Computed values

1. Al₄Bi₃Sb (I4mm): DFT-PBEsol density of states N(E) averaged over approximately EF ± 0.2 eV 0.186 states/eV per atom, GH 15.79 GPa, Young's modulus (Voigt–Reuss–Hill average) 39.76 GPa, c11 64.10 GPa, c12 29.92 GPa, c13 20.81 GPa
2. C₈H₂₀Cl₄Se₂Sn (P2₁/c), under 1 GPa: SG4 (remark: doubtful) directionally averaged hole effective mass (harmonic mean) 2.646 m_0
3. CsSnH (P21/m): DFT-HSE06 calculated lowest direct band-gap energy E_dir 1.298 eV
4. H₄GeNCl₃ (R3), in the H₄SnNCl₃ lattice: DFT-HSE06 calculated lowest direct band-gap energy E_dir 3.769 eV